Calculated properties

C4H8N2S4 (C2/m)
functional: r2SCAN+D3(BJ)
formation energy: -0.05 eV per atom

BAl3N3Sb (P3m1)
functional: DFT-HSE06
remark: doubtful: it includes the strain energy of another functional's geometry
formation energy: -0.65 eV per atom